DFT (PBEsol) gives Al2AsSb [P-4m2] a polycrystalline transverse sound velocity of 2.880 km/s and a Debye temperature Θ_D from the average sound velocity of 322.1 K.
DFT (r2SCAN) gives PbSnSSe [R3m] (+2.4% biaxial strain in the (0001) plane) a strain energy of 6.797 meV per atom and a mean biaxial stress (tension positive) of 1.719 GPa.
hybrid DFT (HSE06) predicts that TaVCu6Zn4 [#139] (at 15 GPa) (remark: doubtful: it relaxed to a cell whose proportions differ from the given one's by over 8%) has a calculated band gap of 0.00 eV.
HSEsol gives V8Rh [#139] (-1.2% uniaxial strain along [001]) a cell volume per atom of 12.6 Å3/atom.
PBEsol+DMFT gives VMoN [#157] a largest local d moment surviving at long times in the paramagnet of 0.251 Bohr magnetons, a maximum instantaneous local moment of a d shell of 1.813 Bohr magnetons and a m*/m_band of 1.260.
hybrid DFT (HSE06) predicts that BaCo2C2 [I4/mmm] has a cell volume per atom of 13.1 Å3/atom.
r2SCAN+D3(BJ) predicts that C2F6S [#11] (at 2 GPa) (remark: without LO-TO splitting) has a maximum zone-center phonon frequency (no LO-TO splitting) of 1847 cm⁻¹.
MACE-MPA-0 (machine-learned potential) gives pyrochlore Lu2Zr2O7 (remark: without LO-TO splitting) a maximum zone-center phonon frequency (no LO-TO splitting) of 762 cm⁻¹.